DFT results

compound	space group	functional	result
cubic AgPdSrBa	No. 216	r2SCAN	average Bader charge of Ba 1.13 e; average Bader charge of Sr 1.31 e; average Bader charge of Pd -1.42 e; average Bader charge of Ag -1.01 e
tetragonal SnRb2BrCl5	No. 107	r²SCAN+rVV10	average Bader charge of Rb 0.88 e; average Bader charge of Sn 2.08 e; average Bader charge of Br -0.58 e; average Bader charge of Cl -0.65 e
hexagonal Rh6MgP4	No. 187	r2SCAN	average Bader charge of Mg 1.67 e; average Bader charge of Rh -0.15 e; average Bader charge of P -0.19 e
monoclinic Pt2CaGe2	No. 12	r2SCAN	average Bader charge of Ca 1.45 e; average Bader charge of Pt -0.94 e; average Bader charge of Ge 0.22 e
Ba3Ge2Te6	I4/mmm	r²SCAN+rVV10	average Bader charge of Ba 1.45 e; average Bader charge of Ge 0.39 e; average Bader charge of Te -0.85 e
monoclinic Hg2Br3F	No. 12	r²SCAN+rVV10	average Bader charge of Hg 0.86 e; average Bader charge of Br -0.34 e; average Bader charge of F -0.69 e
monoclinic C11H18O3S2	No. 5	r²SCAN+rVV10	average Bader charge of C 0.25 e; average Bader charge of H 0.04 e; average Bader charge of O -1.15 e; average Bader charge of S -0.02 e
Y4Bi3Te	I4/mmm	r²SCAN+rVV10	average Bader charge of Y 1.70 e; average Bader charge of Bi -1.76 e; average Bader charge of Te -1.51 e
tetragonal CoNi2Ge	No. 123	r2SCAN	average Bader charge of Ni -0.13 e; average Bader charge of Co 0.15 e; average Bader charge of Ge 0.12 e
orthorhombic PtNiFeTi	No. 47	r2SCAN	average Bader charge of Ti 1.46 e; average Bader charge of Fe 0.17 e; average Bader charge of Ni -0.30 e; average Bader charge of Pt -1.34 e
rhombohedral ZnCoCm2O6	No. 148	r²SCAN+U	average Bader charge of Zn 1.40 e; average Bader charge of Co 1.66 e; average QTAIM charge on Cm 2.13 e; average Bader charge of O -1.22 e
rhombohedral CuNi2La	No. 166	r2SCAN	average Bader charge of La 1.40 e; average Bader charge of Ni -0.52 e; average Bader charge of Cu -0.35 e
tetragonal Al2Co2Fe2TiHf	No. 115	r2SCAN	average Bader charge of Hf 1.41 e; average Bader charge of Ti 1.38 e; average Bader charge of Fe -1.41 e; average Bader charge of Co -1.67 e; average Bader charge of Al 1.68 e
monoclinic Rh3PtTe8	No. 12	r²SCAN+rVV10	average Bader charge of Pt -0.47 e; average Bader charge of Rh -0.21 e; average Bader charge of Te 0.14 e
InTiSe2	R3m	r2SCAN	average Bader charge of In 0.40 e; average Bader charge of Ti 1.66 e; average Bader charge of Se -1.03 e
tetragonal Cr5P3	No. 140	r2SCAN	average Bader charge of Cr 0.76 e; average Bader charge of P -1.27 e
tetragonal InAu9Ag2	No. 123	r2SCAN	average Bader charge of Ag 0.29 e; average Bader charge of Au -0.17 e; average Bader charge of In 0.94 e
orthorhombic Ir2Sc7S2	No. 44	r2SCAN	average Bader charge of Sc 1.40 e; average Bader charge of Ir -3.22 e; average Bader charge of S -1.68 e
Y6Sn5	Ibam	r2SCAN	average Bader charge of Y 1.54 e; average Bader charge of Sn -1.85 e
tetragonal RuMgLa2Sr2O8	No. 123	r2SCAN	average Bader charge of Sr 1.58 e; average Bader charge of La 2.10 e; average Bader charge of Mg 1.73 e; average Bader charge of Ru 1.81 e; average Bader charge of O -1.36 e
monoclinic NbAgBaSe4	No. 11	r²SCAN+rVV10	average Bader charge of Ag 0.31 e; average Bader charge of Ba 1.50 e; average Bader charge of Nb 1.68 e; average Bader charge of Se -0.87 e
monoclinic Ir3Sc5	No. 12	r2SCAN	average Bader charge of Sc 1.52 e; average Bader charge of Ir -2.53 e
MgSn2F6	P21/c	r2SCAN	average Bader charge of Mg 1.79 e; average Bader charge of Sn 1.58 e; average Bader charge of F -0.83 e
monoclinic Ga2Sr6N	No. 14	r2SCAN	average Bader charge of Sr 1.20 e; average Bader charge of Ga -2.37 e; average Bader charge of N -2.04 e
Ba4SnTeBr2	P2/m	r²SCAN+rVV10	average Bader charge of Ba 1.32 e; average Bader charge of Sn -2.06 e; average Bader charge of Te -1.43 e; average Bader charge of Br -0.89 e
tetragonal ZnRuSc2C	No. 123	r2SCAN	average Bader charge of Sc 1.61 e; average Bader charge of Ru -0.58 e; average Bader charge of Zn -0.98 e; average Bader charge of C -1.66 e
orthorhombic Al2CuGd	No. 65	r2SCAN	average Bader charge of Gd 1.45 e; average Bader charge of Cu -2.12 e; average Bader charge of Al 0.33 e
cubic Cu7Mn	No. 225	r2SCAN	average Bader charge of Mn 0.66 e; average Bader charge of Cu -0.09 e
tetragonal In2Y5Ge	No. 140	r2SCAN	average Bader charge of Y 1.34 e; average Bader charge of In -2.04 e; average Bader charge of Ge -2.39 e
triclinic C15H9BrClF4IO3	No. 2	r²SCAN+rVV10	average Bader charge of C 0.32 e; average Bader charge of H 0.15 e; average Bader charge of O -1.21 e; average Bader charge of I 0.82 e; average Bader charge of Br -0.07 e; average Bader charge of Cl -0.65 e
YbFe4Ge2	P42/mnm	r2SCAN	average Bader charge of Yb 1.38 e; average Bader charge of Fe 0.07 e; average Bader charge of Ge -0.84 e
tetragonal Al8Ni4Sc	No. 139	r2SCAN	average Bader charge of Sc 1.50 e; average Bader charge of Ni -2.48 e; average Bader charge of Al 1.05 e